Simulation summary

rev-vdW-DF2 gives MoCl5(ads) on Cl-precovered Mo(110) with an Cl areal density of 8.0 × 10^14 cm⁻² (simulation cell of 1.12 nm² in the surface plane) (remark: this method missed its lab check on clean surfaces; the layer rearranges into a higher form than its reference, and a lower one may exist; an adsorbed state may be short-lived) an adsorption energy (negative if bound) of -1.10 eV.
r2SCAN on r2SCAN+rVV10 geometries gives wurtzite AlN with Sc replacing Al at the 180° domain wall on (11-20) (armchair-type inversion boundary, defect charge 0, wall area per defect 107 Å²) (remark: not checked against measurements) a binding energy to the wall (positive if they attract) of 0.038 eV and a size of its energy difference between the two domains of 0.000 eV.